Simulation summary

## intermetallic Pu5Ru3 (space group I4/mcm)
DFT (r2SCAN) results
plutonium 6d density of states at the Fermi energy per eV per plutonium atom: 0.40
plutonium 5f density of states at the Fermi energy per eV per plutonium atom: 1.61
ruthenium 4d density of states at the Fermi energy per eV per ruthenium atom: 0.66

## intermetallic Y3PtGa3 (space group C2/m)
DFT (r2SCAN) results
plasma frequency: 2.68 eV
square root of the mean-square Fermi velocity: 3.55 ×10⁵ m/s
ρ0 × λ: 27.0 ×10⁻¹⁶ Ω m²
minimum unscreened plasma frequency: 1.77 eV
maximum Drude plasma frequency: 3.71 eV
resistivity–mean free path product along the best axis: 15.3 ×10⁻¹⁶ Ω m²

## intermetallic Y3Mg2Zn2 (space group C2/m)
DFT (r2SCAN) results
imaginary part of the interband dielectric function at 3 eV: 12
imaginary part of the interband dielectric function at 5 eV: 5.2

## strontium gold tin germanide (SrAu2SnGe) (space group P4/nmm)
DFT (r2SCAN) results
C_abs/V of a small sphere in water (400–700 nm): 19 μm²/μm³
C_abs/V of a small sphere in water (700–1350 nm): 7.2 μm²/μm³

## strontium rhodium titanium oxide (Sr4Rh2TiO9) (space group P321)
DFT (r2SCAN) results
band gap pressure coefficient: 13.5 meV/GPa
calculated band gap volume deformation potential: -1.56 eV
bulk modulus of elasticity: 115 GPa

## Mg7Ni2In2 (space group Immm)
DFT (r2SCAN) results
electronic density of states at the Fermi level N(EF): 0.31 per eV per atom

## C14H8AgN3O3 (space group P-1)
r2SCAN+rVV10 results
mean Bader basin volume V_Bader of Ag: 22.4 Å^3
mean Bader basin volume V_Bader of C: 11.5 Å^3
mean Bader basin volume V_Bader of O: 15.2 Å^3
mean Bader basin volume V_Bader of N: 10.8 Å^3
mean Bader basin volume V_Bader of H: 6.0 Å^3

## C16H14N2O4 (space group P-1)
r2SCAN+rVV10 results
hull distance: 215 meV atom⁻¹
cohesion energy: 5.14 eV per atom
crystal density: 1.51 g cm⁻³

## intermetallic WNi9Ga2 (space group P4/mmm)
DFT (r2SCAN) results
CIELAB lightness L*: 83
redness (a*): 1
b* (CIELAB color): 3
CIELAB chroma C*: 3

## Ac2TiVO6 (space group P21/c)
r2SCAN+U results
zz component of the Ac electric-field-gradient tensor in its principal axis system: -17.7 ×10²¹ V/m²
electric field gradient asymmetry η at the actinium nucleus: 0.05
zz component of the Ti electric-field-gradient tensor in its principal axis system: -0.37 ×10²¹ V/m²
electric field gradient asymmetry η at the titanium nucleus: 0.59
absolute value of eQV_zz/h at the titanium nucleus: 2.23 MHz
max. NQR freq. (Ti): 0.461 MHz

## Sr2AgGa7 (space group P-4m2)
DFT (r2SCAN) results
imaginary part of the interband dielectric function at 3 eV: 17
imaginary part of the interband dielectric function at 5 eV: 5.1

## TiAgAl2 (space group P4/mmm)
DFT (r2SCAN) results
elastic constant C11: 189 GPa
elastic constant C12: 82.2 GPa
elastic constant C13: 90.5 GPa
elastic constant C33: 167 GPa
elastic constant C44: 83.1 GPa
elastic constant C66: 82.7 GPa